DFT (r2SCAN) gives chlorine substituting for oxygen in amorphous InGaZnO4 with a low density of 4.75 g/cm³ (at an O site originally bonded to Ga at 1.82 Å, In at 2.06 Å, In at 2.11 Å) (remark: a learned potential made the glass; not checked against measurements; one site in one model; a lower form of another sort isn't counted) a ΔE_rxn of O vacancy filling (½Cl2 reference, charge 0 → +1, EF = EC, negative when favored) of -1.52 eV and a ΔE_rxn of O vacancy filling (½Cl2 reference, charge +2 → +1, EF = EC, negative when favored) of -1.72 eV. hybrid DFT (HSE06) predicts that N on O's site in amorphous In-Ga-Zn oxide (In:Ga:Zn = 1:4:1) (mean over 3 sites with 1 In + 2 Ga around the replaced O) (remark: a learned potential made the glass; not checked against measurements, and a related check on crystals missed) has a ΔE_rxn of O vacancy filling (½N2 reference, charge 0 → -1, EF = EC, negative when favored) of -0.15 eV and a ΔE_rxn of O vacancy filling (½N2 reference, charge +2 → -1, EF = EC, negative when favored) of 0.00 eV. hybrid DFT (HSE06) predicts that F_O in amorphous Ga-Zn oxide (Ga:Zn = 1:5) (mean over 5 sites with 4 Zn around the replaced O) (remark: a learned potential made the glass; not checked against measurements) has a ΔE_rxn of O vacancy filling (½F2 reference, charge 0 → +1, EF = EC, negative when favored) of -3.80 eV and a ΔE_rxn of O vacancy filling (½F2 reference, charge +2 → +1, EF = EC, negative when favored) of -4.85 eV. DFT (r2SCAN) gives nitrogen substituting for oxygen in amorphous indium gallium zinc oxide (In:Ga:Zn = 4:2:3) (at an O site originally bonded to Ga at 1.89 Å, Ga at 1.92 Å, In at 2.29 Å, In at 2.30 Å) (remark: a learned potential made the glass; not checked against measurements, and a related check on crystals missed; one site in one model) a ΔE_rxn of O vacancy filling (½N2 reference, charge 0 → -1, EF = EC, negative when favored) of -0.35 eV and a ΔE_rxn of O vacancy filling (½N2 reference, charge +2 → -1, EF = EC, negative when favored) of 0.80 eV.